We ran PET-MAD-S 1.6 (machine-learned potential) on Si9C (R3m) and found that its G_Hill is 60.82 GPa, its polycrystalline Young's modulus (Hill) is 151.5 GPa, its stiffness matrix element C11 is 172.9 GPa, its stiffness matrix element C12 is 58.39 GPa, its stiffness matrix element C13 is 51.54 GPa and its stiffness matrix element C33 is 228.5 GPa.
When Ti2GeO6 (C2) is calculated with DFT-LDA (remark: doubtful), the average electron effective mass is 1.83 m_e.
When an isolated sheet of SnGeSe2 (Pmc2_1) (1L) is calculated with rev-vdW-DF2, the average nearest-neighbour interatomic distance is 2.623 Å, the vertical distance between the top and bottom atoms is 2.700 Å, the cell length a is 4.089 Å and the b-axis lattice constant is 4.397 Å.
When the ZrGeTe4(110) surface (Cmc2_1) (d_slab = 7.7 Å) is calculated with HSE06@PBE, the EA is 3.90 eV.